Calculated properties

Crystal; Symmetry; Case; Theory; Remark; Result
cubic perovskite CsCdF3; -; +2% biaxial strain in the (001) plane; r2SCAN; -; "strain energy E_s 4.701 meV per atom; ⟨σ_∥⟩ (tension positive) 2.392 GPa"
SiGe; Imm2; -1% biaxial strain in the (001) plane; PBE; -; "strain energy E_s 2.534 meV per atom; ⟨σ_∥⟩ (tension positive) -1.851 GPa"
ZnSiO3; R32, No. 155; +3.6% uniaxial strain along [0001]; SevenNet-0 (machine-learned potential); -; "strain energy E_s 11.91 meV per atom; uniaxial stress (+ tensile, − compressive) 11.72 GPa"
Ga2Al3P3As2; Cm, No. 8; -4.5% biaxial strain in the (100) plane, other dimensions held; SevenNet-0 (machine-learned potential); -; "strain energy E_s 54.33 meV per atom; ⟨σ_∥⟩ (tension positive) -9.658 GPa"
Li4C2PN3; Amm2, No. 38; +2.4% uniaxial strain along [001], other dimensions held; PBEsol; -; "strain energy E_s 1.701 meV per atom; uniaxial stress (+ tensile, − compressive) 1.877 GPa"
Mg2SnGeO6; R3; -1% biaxial strain in the (11-20) plane; rigid-ion Morse (force field); -; "strain energy E_s 2.468 meV per atom; ⟨σ_∥⟩ (tension positive) -3.872 GPa"
ZrSnS2Se2; C2, No. 5; -3% uniaxial strain along [010]; PBEsol; doubtful: it relaxed to a cell whose proportions differ from the given one's by over 8%; "strain energy E_s 0.560 meV per atom; uniaxial stress (+ tensile, − compressive) -0.193 GPa"
TiO2(B); -; -0.8% biaxial strain in the (001) plane; GFN1-xTB (tight binding); -; "strain energy E_s 1.303 meV per atom; ⟨σ_∥⟩ (tension positive) -2.498 GPa"
intermetallic ZrMoMn2Ru4; R-3m, No. 166; -1.5% biaxial strain in the (0001) plane; PET-OMat-S (machine-learned potential); -; "strain energy E_s 7.938 meV per atom; ⟨σ_∥⟩ (tension positive) -5.695 GPa"
yttrium scandium gallium oxide YScGa2O6; P-3m1, No. 164; -1.5% biaxial strain in the (10-10) plane; CHGNet 0.3.0 (machine-learned potential); -; "strain energy E_s 3.600 meV per atom; ⟨σ_∥⟩ (tension positive) -3.254 GPa"
Mo4S3Se5; P3m1; +1.6% biaxial strain in the (0001) plane, other dimensions held; GFN1-xTB (tight binding); doubtful: it relaxed to a cell whose proportions differ from the given one's by over 8%; "strain energy E_s 5.043 meV per atom; ⟨σ_∥⟩ (tension positive) 2.533 GPa"
Mg2ZnO3; P-3m1; +2.4% biaxial strain in the (0001) plane; MACE-MPA-0 (machine-learned potential); -; "strain energy E_s 11.67 meV per atom; ⟨σ_∥⟩ (tension positive) 7.617 GPa"
barium strontium zirconium oxide BaSrZr2O6; Fm-3m, No. 225; -2.4% biaxial strain in the (001) plane; PET-OMAD-S+D3(BJ) (machine-learned potential); -; "strain energy E_s 20.73 meV per atom; ⟨σ_∥⟩ (tension positive) -10.35 GPa"
ruthenium silver oxide RuAgO3; Fd-3m, No. 227; +0.5% uniaxial strain along [111]; PET-OMAD-S (machine-learned potential); -; "strain energy E_s 0.179 meV per atom; uniaxial stress (+ tensile, − compressive) 0.954 GPa"
ordered ZnSe0.5Te0.5; Pm, No. 6; -2.25% biaxial strain in the (001) plane; PET-OMat-S+D3(BJ) (machine-learned potential); -; "strain energy E_s 9.155 meV per atom; ⟨σ_∥⟩ (tension positive) -2.683 GPa"
ordered Cd0.5Hg0.5Se; P-4m2, No. 115; -0.5% biaxial strain in the (001) plane; revPBE; -; "strain energy E_s 0.182 meV per atom; ⟨σ_∥⟩ (tension positive) -0.168 GPa"